| Compound | Symmetry | Theory | Result |
|---|---|---|---|
| GaN | P42/mnm | r2SCAN meta-GGA | minimum gallium–nitrogen bond distance d_min 1.92 Å |
| CaRh2PdC | P4/mmm | r2SCAN meta-GGA | minimum rhodium–carbon bond distance d_min 2.05 Å; minimum palladium–carbon bond distance d_min 2.16 Å; minimum calcium–palladium bond distance d_min 2.89 Å |
| Ca2MgIn | Fm-3m | r2SCAN meta-GGA | minimum calcium–indium bond distance d_min 3.35 Å; minimum calcium–magnesium bond distance d_min 3.35 Å |
| Fe₂Ca₃Ge₄ | C2/m | r2SCAN meta-GGA | minimum iron–germanium bond distance d_min 2.39 Å; minimum calcium–germanium bond distance d_min 3.04 Å |
| Ag3Cd2GeO6 | C2/m | r2SCAN meta-GGA | minimum germanium–oxygen bond distance d_min 1.91 Å; minimum silver–oxygen bond distance d_min 2.04 Å; minimum cadmium–oxygen bond distance d_min 2.28 Å |
| Al₅Ru₆Ta | Cmmm | r2SCAN meta-GGA | minimum ruthenium–aluminum bond distance d_min 2.57 Å; minimum tantalum–ruthenium bond distance d_min 2.64 Å |
| La2Ir5Si4 | Fmmm | r2SCAN meta-GGA | minimum iridium–silicon bond distance d_min 2.38 Å; minimum lanthanum–silicon bond distance d_min 3.24 Å |
| V3CrRh6 | P21/m | r2SCAN meta-GGA | minimum vanadium–rhodium bond distance d_min 2.59 Å; minimum chromium–rhodium bond distance d_min 2.62 Å; NN Rh–Rh separation 2.63 Å |